Calculated properties

- IrAl8 (I4/mmm), -2.25% biaxial strain in the (110) plane, other dimensions held: PET-OMAD-S (machine-learned potential) energy relative to the unstrained cell 11.29 meV/atom, mean in-plane stress, positive in tension -5.820 GPa
- tetragonal MnNi6Ga (P4/mmm), -2.4% uniaxial strain along [001]: GGA-PBEsol density of states within about 0.2 eV of the Fermi level 0.956 states/eV per atom, spin polarisation near the Fermi level -14.61 %, largest spin moment on one atom 3.016 μB, magnetocrystalline anisotropy (positive for an easy axis) -0.015 meV/atom, magnetocrystalline anisotropy per volume (positive for an easy axis) -0.216 MJ/m³, orbital moment of the most magnetic element 0.013 μB
- rhombohedral AgInSTe (R3m): GGA-PBEsol density of states within about 0.2 eV of the Fermi level 0.322 states/eV per atom, shear modulus (Hill average) 8.83 GPa, Young's modulus (Hill average) 25.05 GPa, elastic constant C11 63.70 GPa, elastic constant C12 49.01 GPa, elastic constant C13 40.24 GPa
- orthorhombic FeMnPtAu5 (Pmm2): SOGGA net moment 0.88 μB/atom
- cubic TiCoPtAl (F-43m), +2.4% uniaxial strain along [001]: EAM (force field) energy relative to the unstrained cell -2.018 meV/atom, uniaxial stress, positive in tension -1.846 GPa
- LiCdI3 (C2/m), +1.6% uniaxial strain along [100], other dimensions held: HSE06+D3 mean distance to the nearest neighbour 2.810 Å, shortest distance from Li to its first shell of neighbours 2.841 Å, longest distance from Li to its first shell of neighbours 3.098 Å
- Na2SeCl2Br4 (I4/m): GGA-PBEsol mean electron mass 0.80 m_e
- orthorhombic Ti3Ru4Ge4 (Immm): r²SCAN volume 15.5 Å³/atom